DFT results

According to PET-OMAD-S (machine-learned potential), Li4PdCdAl2 (R3m) has a lowest ω_opt(Γ) (< 0 if imaginary) of 77.80 cm⁻¹. According to r2SCAN meta-GGA, LaIrSi3 (I4mm) (-1% biaxial strain in the (001) plane) has a lowest ω_opt(Γ) (< 0 if imaginary) of 118.0 cm⁻¹. According to GGA-PBEsol, LaRhSi3 (I4mm) (+2.4% shear strain between [100] and [001]) has a lowest ω_opt(Γ) (< 0 if imaginary) of 128.7 cm⁻¹. At the PBE+D3(BJ) level, CaSnO2 (P4mm) shows a lowest ω_opt(Γ) (< 0 if imaginary) of 162.3 cm⁻¹, an average electronic part of the relative permittivity of 5.726 and a n_avg (long-wavelength limit, mean over directions) of 2.393. According to GGA-PBEsol, NiSe (P63mc) has a lowest ω_opt(Γ) (< 0 if imaginary) of 59.81 cm⁻¹. At the MACE-MPA-0 (machine-learned potential) level, Hf2TiVSi4 (Pmm2) shows a lowest ω_opt(Γ) (< 0 if imaginary) of -46.96 cm⁻¹. According to PBE+D3(BJ), ceria (CeO2) (+2% uniaxial strain along [110], other dimensions held) has a lowest ω_opt(Γ) (< 0 if imaginary) of 276.0 cm⁻¹. At the MACE-MPA-0 (machine-learned potential) level, Fe2MnNi2 (R-3m) shows a lowest ω_opt(Γ) (< 0 if imaginary) of 77.52 cm⁻¹. According to DFT-LDA, B2NP (P3m1) (+2% biaxial strain in the (11-20) plane, other dimensions held) has a lowest ω_opt(Γ) (< 0 if imaginary) of 285.0 cm⁻¹. At the PET-MAD-S 1.6 (machine-learned potential) level, ZrSeN2S (I-4m2) shows a lowest ω_opt(Γ) (< 0 if imaginary) of -81.49 cm⁻¹. At the CHGNet 0.3.0+D3(BJ) (machine-learned potential) level, a sheet of MoTe2 (-0.8% uniaxial strain in its plane, at right angles to a shortest lattice vector) shows a lowest ω_opt(Γ) (< 0 if imaginary) of 96.33 cm⁻¹. According to GGA-PBE, BeZnS2 (P3m1) (-1.5% biaxial strain in the (0001) plane) has a lowest ω_opt(Γ) (< 0 if imaginary) of 109.4 cm⁻¹ and an average electronic part of the relative permittivity of 5.586. At the GGA-PBE level, Mg4TiN4 (P-43m) shows a lowest ω_opt(Γ) (< 0 if imaginary) of 191.2 cm⁻¹, an average electronic part of the relative permittivity of 6.349, a n_avg (long-wavelength limit, mean over directions) of 2.520 and an optical anisotropy Δn (n_e − n_o) of 0.000. At the MACE-MPA-0 (machine-learned potential) level, PbGe3Si2N8 (Pm) shows a lowest ω_opt(Γ) (< 0 if imaginary) of 40.30 cm⁻¹. According to GFN1-xTB (tight binding), InGa5P6 (P3m1) has a lowest ω_opt(Γ) (< 0 if imaginary) of 39.70 cm⁻¹. At the GGA-PBEsol level, θ-CuGa2 (-2.25% biaxial strain in the (001) plane, other dimensions held) shows a lowest ω_opt(Γ) (< 0 if imaginary) of 75.05 cm⁻¹. At the PET-OMat-S (machine-learned potential) level, cubic calcium zirconate (at 4.5 GPa) shows a lowest ω_opt(Γ) (< 0 if imaginary) of -170.6 cm⁻¹. According to GGA-PBE, anatase-type tin dioxide has a lowest ω_opt(Γ) (< 0 if imaginary) of 132.6 cm⁻¹. At the EAM (force field) level, WMo (Cmmm) (-3.6% biaxial strain in the (001) plane) shows a lowest ω_opt(Γ) (< 0 if imaginary) of 137.5 cm⁻¹. According to PET-MAD-S 1.6 (machine-learned potential), Cd4MgSe5 (I-4m2) has a lowest ω_opt(Γ) (< 0 if imaginary) of 35.73 cm⁻¹. According to GGA-PBE, δ′-niobium nitride (P63/mmc) (-0.5% biaxial strain in the (0001) plane) has a lowest ω_opt(Γ) (< 0 if imaginary) of 169.7 cm⁻¹. At the MACE-MPA-0+D3(BJ) (machine-learned potential) level, ScSi2TaO8 (I-4m2) shows a lowest ω_opt(Γ) (< 0 if imaginary) of 140.7 cm⁻¹. At the MACE-MPA-0 (machine-learned potential) level, VMnB4 (Pmmm) shows a lowest ω_opt(Γ) (< 0 if imaginary) of 177.5 cm⁻¹. According to GGA-PBE, defect chalcopyrite cadmium gallium selenide has a lowest ω_opt(Γ) (< 0 if imaginary) of 62.26 cm⁻¹, an average electronic part of the relative permittivity of 7.450 and a n_avg (long-wavelength limit, mean over directions) of 2.729. When CdGa2Se4 (I-4) is measured, the electronic permittivity is 6.7 (in the basal plane).